Relaxed structures from a DFT study of Bi on Al's site in Al7BN8 (Cm)

They can include metastable forms and reference structures, such as a clean host or a free molecule. Learned potentials proposed many of the starting structures, and made any amorphous part.

A periodic cell (Al104B15BiN120, charge -2), relaxed in r2SCAN with forces of up to 0.10 eV/Å left:
240
Lattice="9.7746 -9.1373 5.2844 -9.7746 -9.1373 -5.2844 4.8652 -9.1373 -10.5552" pbc="T T T"
N -1.749 -16.385 -13.339
Al 0.056 -22.856 -13.142
Bi -4.901 -16.978 -13.102
Al 0.042 -13.666 -13.134
N -1.783 -19.798 -13.026
N 0.819 -21.324 -12.293
N 0.62 -18.222 -12.307
N 0.847 -15.187 -12.296
Al -2.393 -15.059 -12.298
N -4.184 -14.903 -12.158
B -2.471 -18.888 -11.952
N 2.968 -21.319 -10.693
N 2.973 -15.215 -10.684
N -1.919 -12.162 -10.676
N -1.847 -18.384 -10.606
Al 0.024 -18.279 -10.566
N 3.106 -18.265 -10.555
N -1.747 -15.225 -10.553
Al 0.12 -15.221 -10.557
Al -0.017 -12.166 -10.559
N 3.109 -24.371 -10.535
Al 0.102 -21.324 -10.543
Al -4.916 -15.171 -10.547
N 3.126 -12.154 -10.526
N 5.574 -25.875 -9.876
Al 2.488 -19.766 -9.657
N 5.468 -19.797 -9.655
Al 2.482 -16.77 -9.657
N -4.279 -16.736 -9.676
Al -2.396 -16.736 -9.706
N 5.475 -16.723 -9.65
Al -2.413 -13.734 -9.664
Al 2.477 -13.656 -9.651
Al 2.464 -22.875 -9.646
N 5.482 -22.79 -9.65
N 0.615 -19.783 -9.644
N 0.605 -16.772 -9.649
N -4.288 -13.69 -9.593
N 0.597 -13.675 -9.648
N 5.484 -13.743 -9.649
N 0.608 -10.674 -9.645
Al 2.51 -10.624 -9.609
N 5.501 -10.648 -9.617
Al 4.914 -22.742 -7.867
Al 0.057 -19.79 -7.867
Al 9.821 -19.792 -7.869
Al 4.933 -19.736 -7.871
Al 4.933 -16.763 -7.871
Al 0.045 -16.741 -7.877
Al 9.823 -16.733 -7.866
Al 4.908 -13.768 -7.878
Al 0.046 -13.735 -7.873
Al 4.844 -10.771 -7.855
Al -4.817 -10.661 -7.859
Al 0.069 -10.658 -7.871
N 2.992 -22.857 -7.819
N 7.919 -22.549 -7.806
N 7.912 -19.857 -7.822
N 3.019 -19.633 -7.81
N 3.02 -16.887 -7.814
N -1.869 -16.633 -7.836
N 7.908 -16.621 -7.812
N 7.916 -13.875 -7.809
N -1.867 -13.838 -7.811
Al -4.827 -13.67 -7.843
N 3.003 -13.665 -7.817
N -6.735 -10.776 -7.796
N -1.854 -10.534 -7.808
N 2.673 -7.224 -7.773
N 2.95 -10.993 -7.739
Al 2.518 -9.159 -7.138
N 0.634 -21.282 -6.99
Al 2.474 -21.264 -6.979
B 7.33 -21.258 -7.04
N 10.422 -21.291 -6.991
N 5.692 -21.212 -7.029
N 0.803 -18.262 -7.027
B 2.443 -18.266 -7.017
Al 7.368 -18.251 -6.984
N 10.56 -18.264 -7.045
N 5.528 -18.246 -6.996
Al 2.469 -15.264 -6.988
N 5.695 -15.263 -7.021
B 7.326 -15.253 -7.01
N -4.081 -15.226 -7.029
B -2.448 -15.22 -7.024
N 0.63 -15.245 -7.003
N 10.416 -15.225 -6.998
N 5.497 -12.309 -7.003
Al 7.332 -12.289 -6.97
B -7.319 -12.167 -6.992
N -4.23 -12.166 -6.981
Al -2.389 -12.18 -6.993
N 0.767 -12.223 -7.018
B 2.41 -12.245 -7.004
N -4.057 -9.133 -7.023
B -2.423 -9.128 -7.011
N 0.658 -9.15 -7.02
N 5.91 -9.715 -6.71
N 12.7 -18.272 -5.531
N 2.972 -18.268 -5.41
N -1.922 -15.225 -5.421
N 7.85 -15.239 -5.406
N -6.787 -12.17 -5.385
N 2.954 -12.219 -5.387
N -1.89 -9.137 -5.415
N 2.954 -6.038 -5.36
N 3.127 -21.296 -5.256
Al 5.015 -21.307 -5.269
Al 0.119 -18.267 -5.266
Al 4.875 -18.269 -5.278
N 8.004 -18.277 -5.263
Al 9.886 -18.278 -5.273
Al 14.587 -18.288 -5.268
Al -0.022 -15.233 -5.288
N 3.121 -15.244 -5.265
Al 5.002 -15.247 -5.263
Al 9.748 -15.231 -5.282
Al -4.892 -12.169 -5.272
N -1.763 -12.182 -5.261
Al 0.111 -12.186 -5.27
Al 4.855 -12.221 -5.281
Al -4.741 -9.127 -5.262
Al 0.007 -9.132 -5.312
N 3.132 -9.14 -5.332
N 7.993 -12.215 -5.245
Al 4.994 -9.215 -5.175
N -6.615 -9.127 -5.243
Al 0.1 -6.054 -5.234
Al -7.213 -7.535 -4.464
N 0.612 -19.81 -4.366
Al 2.494 -19.813 -4.36
N 5.487 -19.76 -4.352
Al 7.369 -19.76 -4.365
Al -2.397 -16.775 -4.386
N 5.502 -16.781 -4.355
Al 7.391 -16.791 -4.355
N 0.605 -16.725 -4.367
Al 2.486 -16.727 -4.365
N 10.339 -16.729 -4.388
Al 2.476 -13.75 -4.379
N -4.279 -13.678 -4.366
Al -2.398 -13.671 -4.376
N 0.593 -13.734 -4.377
N 5.485 -13.71 -4.356
Al 7.356 -13.704 -4.359
N 10.354 -13.728 -4.357
N -4.261 -10.678 -4.36
Al -2.382 -10.681 -4.382
N 0.606 -10.632 -4.379
Al 2.488 -10.63 -4.413
N -4.224 -7.582 -4.403
Al -2.371 -7.58 -4.384
N 0.608 -7.63 -4.385
Al 2.493 -7.634 -4.427
Al 2.488 -4.505 -4.35
Al 12.233 -16.764 -4.347
N 5.461 -10.763 -4.266
Al 7.343 -10.765 -4.294
Al -7.269 -10.609 -4.331
N 0.604 -4.511 -4.34
N -1.847 -16.855 -2.564
Al 0.075 -16.758 -2.58
Al 4.959 -16.739 -2.58
Al 9.91 -16.728 -2.574
N 3.035 -13.805 -2.556
Al 0.06 -13.678 -2.606
Al 4.954 -13.719 -2.581
Al 9.795 -13.639 -2.58
Al 0.068 -10.654 -2.603
Al -4.76 -10.649 -2.577
N 3.036 -7.736 -2.558
Al 0.078 -7.592 -2.606
Al 4.956 -7.62 -2.603
Al -4.824 -7.531 -2.636
Al 0.073 -4.559 -2.571
N 7.948 -16.871 -2.516
N 3.043 -16.636 -2.536
N -1.852 -13.575 -2.531
N 7.892 -13.564 -2.519
N -1.852 -10.766 -2.533
N 7.914 -10.796 -2.49
Al 4.922 -10.666 -2.528
N 3.015 -10.515 -2.54
N -1.829 -7.474 -2.538
N -1.836 -4.669 -2.515
N 3.033 -4.419 -2.502
N 0.82 -15.192 -1.783
N 0.818 -9.122 -1.759
N 0.652 -18.283 -1.726
Al 2.492 -18.268 -1.685
Al -2.383 -15.234 -1.709
B 2.466 -15.17 -1.74
N 5.557 -15.225 -1.727
Al 7.4 -15.23 -1.697
N 10.478 -15.118 -1.694
B 12.103 -15.113 -1.734
B -2.427 -12.186 -1.72
N 0.649 -12.167 -1.739
Al 2.488 -12.17 -1.726
N 5.692 -12.193 -1.708
B 7.323 -12.189 -1.699
Al -2.395 -9.105 -1.731
B 2.449 -9.126 -1.747
N 5.531 -9.13 -1.72
Al 7.372 -9.131 -1.714
B -2.422 -6.056 -1.721
N 0.664 -6.086 -1.732
Al 2.503 -6.087 -1.725
Al -2.38 -3.017 -1.698
N 0.825 -3.031 -1.729
N 3.008 -15.15 -0.235
N 7.857 -12.183 -0.116
N 2.975 -9.12 -0.141
Al 0.117 -15.174 -0.033
Al 4.897 -15.217 -0.008
N 8.009 -15.207 0.04
Al -0.001 -12.165 -0.018
N 3.122 -12.154 0.001
Al 4.995 -12.18 0.033
Al 9.757 -12.168 0.009
Al 0.119 -9.122 -0.008
Al 4.873 -9.124 -0.004
N 8.014 -9.131 0.009
Al -0.002 -6.088 -0.019
N 3.133 -6.089 0.006
Al 5.009 -6.087 0.013
Al 0.137 -3.04 0.027
Al 2.507 -13.656 0.908
N 5.491 -13.719 0.93
Al 7.37 -13.726 0.931
Al 2.488 -10.668 0.899
N 5.493 -10.624 0.906
Al 7.373 -10.625 0.898
Al 2.492 -7.576 0.9
N 5.495 -7.63 0.91
Al 2.497 -4.599 0.905
Al 9.841 -10.642 2.694
N 7.926 -10.54 2.717
B 7.335 -9.133 3.522

A periodic cell (Al41B6BiN48, charge +1, atomic moments summing to 0.7 μB), relaxed in r2SCAN with forces of up to 0.17 eV/Å left:
96
Lattice="9.7657 0 0.0055 4.8829 -9.1373 0.0027 -0.0177 0 -10.5579" pbc="T T T"
Al 4.866 -3.039 -10.553
N 12.88 -6.092 -10.536
N 8.009 -3.019 -10.514
Al 9.89 -3.041 -10.53
N 5.576 -7.635 -9.856
Al 7.451 -7.648 -9.691
N 10.281 -7.59 -9.658
Al 12.138 -7.571 -9.719
Al 2.46 -4.599 -9.654
Al 2.518 -1.504 -9.651
Al 7.387 -1.472 -9.689
N 10.421 -1.49 -9.664
N 10.341 -4.596 -9.621
N 5.467 -4.547 -9.625
Al 7.346 -4.511 -9.639
N 5.504 -1.55 -9.635
N 8.064 -1.202 -8.021
Al 4.89 -4.545 -7.869
Al 9.796 -4.55 -7.851
Al 9.838 -1.559 -7.901
Al 5.002 -1.53 -7.854
N 7.883 -7.755 -7.803
Bi 4.86 -7.723 -7.848
Al 9.817 -7.626 -7.849
N 12.419 -7.352 -7.812
N 2.992 -4.676 -7.805
N 3.098 -1.442 -7.795
N 7.87 -4.446 -7.749
Al 12.187 -9.086 -6.986
N 10.48 -6.052 -6.983
B 12.101 -6.027 -7.002
N 5.72 -3.086 -6.972
N 10.391 -3.059 -7.004
Al 2.471 -3.043 -6.981
N 5.489 -0.008 -6.973
Al 7.416 -6.134 -6.946
N 5.58 -5.95 -6.911
N 1.002 -0.262 -6.865
B 2.541 -0.117 -6.93
B 7.202 -3.412 -6.79
N 12.718 -6.09 -5.404
N 7.832 -3.12 -5.405
N 3.017 -0.035 -5.35
N 3.109 -3.062 -5.255
Al 9.752 -3.084 -5.287
N 8.012 -0.005 -5.282
Al 4.847 -6.072 -5.219
N 7.998 -6.116 -5.217
Al 9.865 -6.102 -5.219
Al 4.97 -3.049 -5.22
Al 0.12 -0.066 -5.2
Al 4.886 -0.014 -5.245
N 5.487 -7.608 -4.384
Al 12.251 -7.648 -4.369
Al 2.468 -4.546 -4.36
N 5.502 -1.516 -4.35
Al 7.367 -1.506 -4.38
Al 7.374 -7.616 -4.348
N 10.379 -7.647 -4.347
Al 7.355 -4.65 -4.303
N 5.481 -4.587 -4.329
N 10.36 -4.556 -4.341
Al 2.483 -1.584 -4.345
N 10.36 -1.61 -4.336
Al 4.953 -7.63 -2.596
Al 9.831 -7.606 -2.572
Al 9.838 -4.582 -2.564
Al 4.937 -4.541 -2.566
Al 4.959 -1.538 -2.573
Al 9.828 -1.548 -2.575
N 12.805 -7.731 -2.544
N 7.914 -7.492 -2.508
N 7.921 -4.698 -2.496
N 3.03 -4.444 -2.523
N 3.041 -1.669 -2.519
N 7.92 -1.414 -2.544
N 5.704 -6.081 -1.774
N 0.663 -0.02 -1.775
N 10.588 -9.136 -1.749
B 12.219 -9.116 -1.747
B 7.335 -6.083 -1.719
N 10.426 -6.096 -1.712
Al 12.264 -6.092 -1.716
B 2.457 -3.054 -1.716
N 10.591 -3.058 -1.722
N 5.546 -3.045 -1.702
Al 7.385 -3.041 -1.689
Al 2.5 -0.018 -1.713
N 12.739 -9.094 -0.202
N 7.86 -6.059 -0.12
N 2.992 -3.063 -0.122
Al 9.761 -0.041 -0.073
Al 5.007 -6.053 -0.044
Al 9.741 -6.07 -0.013
N 3.156 -0.026 0
Al 5.01 -0.022 0

A periodic cell (Al41B6BiN48, charge -4), relaxed in r2SCAN with forces of up to 0.20 eV/Å left:
96
Lattice="9.7657 0 0.0055 4.8829 -9.1373 0.0027 -0.0177 0 -10.5579" pbc="T T T"
Al 14.599 -9.127 -10.533
Al 5.007 -6.141 -10.49
Al 4.865 -3.042 -10.506
N 7.999 -3.009 -10.523
Al 9.873 -3.043 -10.497
N 3.215 -0.056 -10.529
N 5.83 -7.699 -10.087
N 10.411 -7.598 -9.754
Al 7.557 -7.568 -9.716
Al 12.279 -7.635 -9.644
Al 2.48 -4.625 -9.613
N 10.362 -4.598 -9.617
N 5.489 -4.548 -9.627
Al 7.37 -4.529 -9.638
Al 2.484 -1.466 -9.591
N 5.524 -1.548 -9.625
Al 7.415 -1.472 -9.608
N 10.378 -1.51 -9.617
N 8.193 -7.235 -8.056
Bi 4.573 -7.622 -7.998
Al 10.044 -7.471 -7.875
Al 9.727 -4.488 -7.858
N 2.998 -4.654 -7.777
Al 4.936 -4.587 -7.828
N 7.869 -4.319 -7.808
Al 4.979 -1.492 -7.849
Al 9.737 -1.463 -7.845
N 7.832 -1.719 -7.731
N 3.098 -1.48 -7.749
N 12.092 -7.267 -7.645
N 10.352 -9.125 -6.983
Al 12.225 -9.1 -7.032
Al 7.437 -5.995 -6.987
Al 2.429 -3.074 -6.961
N 5.65 -3.001 -7.006
B 7.283 -3.038 -7.039
N 10.361 -3.025 -7.004
B 11.994 -5.973 -6.933
N 10.434 -5.849 -6.866
N 5.701 -5.751 -6.736
B 2.423 -0.536 -6.678
N 1.055 -0.437 -6.747
N 7.826 -3.075 -5.374
Al 4.945 -9.126 -5.269
N 12.714 -6.048 -5.304
Al 4.972 -3.06 -5.263
Al 9.723 -3.043 -5.283
N 3.045 -0.088 -5.294
Al 4.909 -0.009 -5.27
Al 4.861 -6.072 -5.226
N 8.001 -6.11 -5.187
Al 9.832 -6.052 -5.171
N 3.082 -3.047 -5.227
N 7.947 -0.018 -5.248
Al 7.354 -7.618 -4.369
Al 12.246 -7.634 -4.377
Al 7.299 -4.611 -4.374
Al 7.345 -1.527 -4.385
N 5.482 -7.607 -4.337
N 10.369 -7.632 -4.349
Al 2.468 -4.525 -4.311
N 5.431 -4.549 -4.264
N 10.359 -4.503 -4.299
Al 2.432 -1.589 -4.291
N 10.322 -1.567 -4.313
N 5.474 -1.524 -4.344
N 12.803 -7.731 -2.553
Al 9.813 -7.61 -2.579
Al 9.806 -4.563 -2.551
Al 4.924 -1.544 -2.576
Al 9.791 -1.545 -2.567
N 7.889 -1.435 -2.565
Al 4.964 -7.631 -2.55
N 7.906 -7.515 -2.52
N 7.897 -4.655 -2.54
Al 4.922 -4.533 -2.518
N 3.013 -4.417 -2.474
N 3.013 -1.665 -2.474
N 0.624 -0.057 -1.755
N 5.686 -0.012 -1.792
B 7.327 -0.03 -1.772
N 5.691 -6.05 -1.75
N 10.424 -6.087 -1.748
Al 12.262 -6.103 -1.708
B 7.331 -6.029 -1.714
N 10.569 -3.054 -1.688
B 2.444 -3.041 -1.674
N 5.523 -3.023 -1.667
Al 7.363 -3.03 -1.685
Al 7.338 -9.123 -1.632
N 7.833 -0.031 -0.304
N 7.927 -5.988 -0.237
N 2.979 -3.047 -0.071
Al 9.791 -6.083 -0.013
N 12.889 -6.082 0
Al 5.076 -0.021 -0.002

A periodic cell (Al104B15BiN120, charge -4), relaxed in r2SCAN with forces of up to 0.20 eV/Å left:
240
Lattice="9.7746 -9.1373 5.2844 -9.7746 -9.1373 -5.2844 4.8652 -9.1373 -10.5552" pbc="T T T"
N -1.736 -16.382 -13.337
Al 0.104 -22.852 -13.125
Al 0.11 -19.777 -13.116
Bi -4.912 -17.028 -13.09
Al 0.043 -13.684 -13.129
N -1.777 -19.8 -13.022
N 0.796 -21.286 -12.253
N 0.625 -18.212 -12.287
N 0.858 -15.198 -12.285
Al -2.391 -15.056 -12.299
N -4.152 -14.843 -12.124
B -2.458 -18.901 -11.943
N 2.992 -15.232 -10.67
N -1.927 -12.171 -10.683
N 3.112 -24.363 -10.603
N 2.969 -21.271 -10.627
N -1.836 -18.397 -10.605
Al -4.909 -15.182 -10.559
N -1.738 -15.237 -10.558
Al 0.1 -21.315 -10.52
Al 0.032 -18.278 -10.546
N 3.116 -18.255 -10.533
Al 0.125 -15.235 -10.544
Al -0.03 -12.198 -10.546
N 3.134 -12.206 -10.514
Al 4.823 -9.17 -10.542
N 5.569 -25.89 -9.861
Al 2.479 -22.874 -9.68
N 5.484 -19.799 -9.651
Al -2.394 -16.754 -9.72
N -4.281 -16.748 -9.68
Al -2.429 -13.743 -9.685
N 5.486 -22.795 -9.649
N 0.613 -19.776 -9.613
Al 2.488 -19.747 -9.622
N 0.621 -16.774 -9.628
Al 2.493 -16.77 -9.632
N 5.5 -16.732 -9.636
N 5.507 -13.758 -9.635
N -4.306 -13.696 -9.588
N 0.606 -13.695 -9.63
Al 2.481 -13.695 -9.631
N 0.587 -10.709 -9.625
Al 2.48 -10.712 -9.603
N 5.516 -10.671 -9.616
Al 4.921 -22.743 -7.867
Al 4.942 -19.728 -7.869
Al 4.947 -16.763 -7.858
N -1.866 -16.673 -7.889
Al 0.041 -16.744 -7.854
N -1.871 -13.825 -7.866
Al 0.036 -13.758 -7.853
Al 4.918 -13.776 -7.867
Al 4.841 -10.754 -7.854
N 2.997 -22.873 -7.834
N 7.928 -22.548 -7.813
N 7.915 -19.867 -7.817
Al 0.056 -19.789 -7.84
Al 9.824 -19.816 -7.848
N 3.026 -19.626 -7.785
N 3.032 -16.889 -7.791
Al 9.873 -16.748 -7.844
N 7.933 -16.628 -7.793
N 7.938 -13.88 -7.789
Al -4.83 -13.676 -7.838
N 3.01 -13.684 -7.803
N 2.939 -11.006 -7.752
N -6.732 -10.785 -7.787
Al -4.813 -10.674 -7.844
Al 0.06 -10.683 -7.849
N -1.857 -10.556 -7.785
N 2.651 -7.267 -7.814
N -4.107 -15.236 -7.061
B -2.446 -15.226 -7.075
Al 2.533 -9.184 -7.116
N 0.642 -21.292 -6.981
Al 2.483 -21.279 -6.984
B 7.33 -21.258 -7.045
N 10.422 -21.323 -6.972
N 5.691 -21.198 -7.031
N 0.81 -18.269 -7.003
B 2.453 -18.273 -6.993
Al 7.384 -18.257 -6.973
N 10.537 -18.315 -6.997
N 5.542 -18.245 -6.984
N 0.622 -15.256 -6.96
Al 2.458 -15.272 -6.956
N 5.709 -15.266 -7.008
B 7.351 -15.258 -7.003
N 10.456 -15.23 -6.999
B 2.403 -12.252 -6.998
N 5.501 -12.308 -7.001
Al 7.342 -12.292 -6.96
B -7.312 -12.18 -6.986
N -4.228 -12.178 -6.969
Al -2.385 -12.222 -6.957
N 0.766 -12.238 -7.002
B -2.413 -9.152 -6.994
N 0.669 -9.17 -7.014
N -4.05 -9.143 -7.013
N 5.925 -9.735 -6.694
N -1.958 -15.24 -5.625
N 2.99 -18.275 -5.391
N 12.695 -18.337 -5.398
N 7.87 -15.245 -5.396
N -6.764 -12.185 -5.377
N 2.971 -12.224 -5.383
N -1.885 -9.16 -5.406
N 2.949 -6.062 -5.394
N 3.127 -21.304 -5.256
Al 5.016 -21.317 -5.273
Al 4.888 -18.275 -5.265
Al 5.012 -15.254 -5.251
Al 9.776 -15.23 -5.3
Al 4.868 -12.227 -5.274
Al 0.009 -9.151 -5.305
N 3.134 -9.159 -5.317
Al -4.735 -9.14 -5.252
Al 0.109 -18.27 -5.242
N 7.995 -18.294 -5.24
Al 9.873 -18.304 -5.249
N 3.136 -15.252 -5.245
Al -0.094 -15.241 -5.215
Al -4.858 -12.195 -5.247
N -1.767 -12.242 -5.221
Al 0.099 -12.207 -5.25
N 7.99 -12.216 -5.226
Al 5 -9.227 -5.17
N -6.611 -9.133 -5.237
Al 0.103 -6.067 -5.23
Al -7.216 -7.541 -4.454
N 0.616 -19.823 -4.352
Al 2.497 -19.819 -4.351
N 0.622 -16.75 -4.353
N 10.328 -16.738 -4.393
Al 12.215 -16.719 -4.41
Al 2.478 -13.757 -4.363
N 0.618 -13.727 -4.369
N 10.361 -13.731 -4.352
Al -2.372 -10.722 -4.355
N 0.609 -10.643 -4.371
Al 2.488 -10.65 -4.398
N -4.211 -7.594 -4.393
Al -2.36 -7.599 -4.375
N 0.611 -7.643 -4.38
Al 2.496 -7.649 -4.423
Al 2.496 -4.521 -4.358
N 5.487 -19.773 -4.341
Al 7.367 -19.782 -4.345
N 5.52 -16.787 -4.344
Al 7.408 -16.794 -4.342
Al 2.483 -16.733 -4.345
Al -2.324 -16.638 -4.274
Al -2.324 -13.832 -4.271
N -4.254 -13.695 -4.348
N 5.501 -13.716 -4.346
Al 7.371 -13.714 -4.347
Al 7.35 -10.764 -4.27
N -4.255 -10.684 -4.343
Al -7.256 -10.624 -4.33
N 0.611 -4.525 -4.336
N 5.467 -10.769 -4.25
Al -0.01 -16.724 -2.584
Al 4.968 -16.749 -2.57
Al 9.931 -16.744 -2.574
Al -0.024 -13.739 -2.616
Al 4.965 -13.725 -2.571
Al 9.81 -13.651 -2.576
Al 0.064 -10.67 -2.59
N 3.039 -7.747 -2.559
Al 0.089 -7.604 -2.596
Al 4.96 -7.633 -2.604
Al -4.818 -7.535 -2.627
Al 0.088 -4.572 -2.562
N 7.962 -16.885 -2.504
N 3.062 -16.646 -2.523
N 3.058 -13.809 -2.548
N 7.906 -13.573 -2.506
N 7.917 -10.798 -2.462
N -1.843 -10.69 -2.518
Al 4.929 -10.672 -2.51
N 3.02 -10.526 -2.528
N -1.819 -7.465 -2.527
N -1.824 -4.703 -2.507
N 3.031 -4.429 -2.506
N -1.894 -13.357 -2.405
Al -2.299 -15.231 -1.899
N 0.859 -15.202 -1.759
N 0.643 -18.277 -1.722
Al 2.48 -18.267 -1.68
B 2.468 -15.183 -1.727
N 5.571 -15.235 -1.717
Al 7.413 -15.242 -1.691
B 12.11 -15.151 -1.735
N 10.483 -15.136 -1.689
N 0.643 -12.194 -1.743
Al 2.477 -12.19 -1.722
N 5.704 -12.201 -1.695
B 7.334 -12.185 -1.679
B -2.425 -12.135 -1.672
Al -2.388 -9.081 -1.712
N 0.83 -9.132 -1.748
B 2.458 -9.14 -1.74
N 5.537 -9.137 -1.707
Al 7.382 -9.111 -1.674
B -2.408 -6.069 -1.721
N 0.679 -6.098 -1.721
Al 2.523 -6.098 -1.712
Al -2.377 -3.072 -1.685
N 0.837 -3.046 -1.719
N 3.025 -15.161 -0.221
N 7.865 -12.181 -0.099
N 3 -9.126 -0.132
Al 0.116 -15.184 -0.035
Al 4.908 -15.228 0.002
N 8.015 -15.219 0.049
Al -0.003 -12.169 -0.02
N 3.132 -12.163 0.003
Al 5.006 -12.186 0.046
Al 9.762 -12.174 0.02
Al 0.131 -9.127 0.003
Al 4.91 -9.119 0.022
Al 0.018 -6.101 -0.005
N 3.16 -6.099 0.014
Al 5.06 -6.097 0.019
Al 0.151 -3.062 0.038
N 8.012 -9.095 0.056
Al 2.508 -13.664 0.907
N 5.505 -13.73 0.939
Al 7.382 -13.731 0.939
Al 2.503 -10.672 0.9
N 5.502 -10.637 0.928
Al 7.387 -10.603 0.936
Al 2.526 -7.583 0.915
N 5.521 -7.634 0.933
Al 2.529 -4.613 0.92
Al 9.84 -10.65 2.712
N 7.935 -10.628 2.756
N 7.875 -7.96 2.866
B 7.338 -9.192 3.594
